Calculated properties

ScPtAl (Pnma), (210) surface
functional: r²SCAN
specific surface energy: 1.52 J/m2

Mg6IrBi2 (P-62m), (10-10) surface
functional: r²SCAN
specific surface energy: 0.45 J/m2

lead(II) squarate (I4/mcm), (1 0 0) surface plane
functional: r²SCAN+rVV10
specific surface energy: 0.41 J/m2

calcium monoaluminate (P6₃22), (101̄0) surface plane
functional: r²SCAN
remark: perhaps lowered by a distortion
specific surface energy: 1.15 J/m2

η2-CuAl, (3 1 2̄) surface plane
functional: r²SCAN
specific surface energy: 1.43 J/m2

YZr₂N₂ (Immm), (1 0 5) surface plane
functional: r²SCAN
specific surface energy: 1.57 J/m2

Hf₂CS MAX phase (P6₃/mmc), (0001) surface plane
functional: r²SCAN
specific surface energy: 1.63 J/m2

Ni₆GaSi (P4/mmm), (1 1 2) surface plane
functional: r²SCAN
specific surface energy: 1.97 J/m2